The (100) surface of RuIr4 [I4/m] (6.0 Å film) was studied in r2SCAN, where its mean density of states in a window of roughly ±0.2 eV centred on E_F equals 1.354 states/eV per atom.

The point defect Pt_Cr in cubic CrN (1 in every 16 substituted) was studied in r2SCAN+rVV10 (remark: not the ground state), where its mean density of states in a window of roughly ±0.4 eV centred on E_F equals 0.222 states/eV per atom, its spin polarisation near the Fermi level equals 51.26 %, its total spin magnetic moment of the cell equals 45.46 μB and its maximum site-projected spin moment equals 2.702 μB.

Ga₃NAsSb (0 1 0) [Cm, no. 8] (thickness t = 3.8 Å) was studied in r2SCAN, where its surface energy equals 0.3 J/m2.

The point defect Zr_Nb in GaNb₂C MAX phase (1 in every 16 substituted) was studied in BEEF-vdW, where its mean density of states in a window of roughly ±0.4 eV centred on E_F equals 0.409 states/eV per atom.